DFT results

Formula  Symmetry  System  Functional  Result
MnFePtNi  Pmmm, No. 47  under biaxial strain of -0.8% in the (001) plane  DFT (PBEsol)  lattice constant a 3.610 Å; lattice constant b 3.632 Å; lattice constant c 3.709 Å; density 12.45 g/cm³; mean distance to the nearest neighbour 2.560 Å; shortest distance from Pt to its first shell of neighbours 2.560 Å
Hf2ZrAl  Pmm2, No. 25  under biaxial strain of +1.6% in the (010) plane  DFT (PBEsol)  lattice constant a 3.145 Å; lattice constant b 4.889 Å; lattice constant c 5.377 Å; density 9.543 g/cm³; mean distance to the nearest neighbour 3.010 Å; shortest distance from Zr to its first shell of neighbours 3.015 Å
BaB2ZrO6  R-3, No. 148  under biaxial strain of -3% in the (0001) plane  DFT (PBEsol)  lattice constant a 5.017 Å; lattice constant c 17.79 Å; density 4.448 g/cm³; mean distance to the nearest neighbour 1.575 Å; shortest distance from Zr to its first shell of neighbours 2.073 Å; longest distance from Zr to its first shell of neighbours 2.073 Å
TaNbAsP  Pmm2, No. 25  under biaxial strain of +1.5% in the (001) plane  r2SCAN meta-GGA  lattice constant a 3.435 Å; lattice constant b 3.445 Å; lattice constant c 11.45 Å; density 9.307 g/cm³; mean distance to the nearest neighbour 2.576 Å; shortest distance from As to its first shell of neighbours 2.616 Å